compound  space group  system  method  calculated energy gap [eV]  lab value
KNaS2O7  P-1  -  DFT-HSE06  7.63  -
monoclinic Zn3TeSe2  Cc  -  HSEsol  2.17  -
hexagonal NaCaP (sodium calcium phosphide)  P-62m  -  DFT-HSE06  2.05  -
cubic intermetallic MnCo  Pm-3m  -  DFT-r2SCAN  0.00  -
orthorhombic NbCoB2 (niobium cobalt boride)  Pnma  spin polarization neglected  DFT-r2SCAN  0.00  -
TlGaSe2  I4/mcm  -  HSE06 with spin-orbit coupling  0.73  TlGaSe2 (C2/c): band gap 1.93 eV
BaAg2Cl6  Immm  -  DFT-HSE06  0.00  -
Hf2ZrGeO8  I-42m  -  r2SCAN+rVV10  4.83  -
scheelite HfGeO4  -  -  DFT-HSE06  6.21  -
tetragonal Ba3Al2O5F2  I4/mmm  -  DFT-HSE06  4.79  -
monoclinic BaBe(PO4)F  Cc  -  DFT-HSE06  8.12  -
PuCu4Al  Cmmm  -  DFT-r2SCAN  0.00  -
SrCd2Cl6  P-31m  -  DFT-HSE06  5.30  -
NaInSe2  R-3m  -  r2SCAN+rVV10  1.47  -
tetragonal BaAl2Te4 (barium aluminum telluride)  P4/nbm  -  DFT-HSE06  2.33  -
monoclinic RbNaZn3O4 (rubidium sodium zinc oxide)  Cm  -  DFT-HSE06  2.93  -